Calculated properties

According to HSE12s, RbAlSe2 (space group C2/c) has a median energy of the optical transitions of 7.323 eV.